First-principles data

Calculations on Zn on the Ni site in CaNi4Ga8 (C2/m) (on 1 of 8 sublattice sites) with BEEF-vdW yield a mean density of states in a window of roughly ±0.4 eV centred on E_F of 0.347 states/eV per atom.
Calculations on MgYPd5P2 (P4/mmm) with LAK yield a mean density of states in a window of roughly ±0.4 eV centred on E_F of 0.252 states/eV per atom.
Calculations on a neutral vacant Ti site (site 2 of 2) in ordered Zr0.5Ti1.5N (Amm2) (24 atoms/cell) with LDA yield a mean density of states in a window of roughly ±0.4 eV centred on E_F of 0.645 states/eV per atom.
With HSEsol, we obtain for Zr substituting for Y in CaYRh4Ge4 (P4/mmm) (1 in 4) a mean density of states in a window of roughly ±0.4 eV centred on E_F of 0.285 states/eV per atom.